DFT results

At the HSE06 level, LaSc2Al3(110) surface (P4/mmm, no. 123) (4.9 Å film) shows a theoretical band gap of 0.00 eV.
According to HSE06, a (10-11) film of Pd7Ag2 (about 11 Å thick ({311} on the underlying cubic axes)) has a theoretical band gap of 0.00 eV.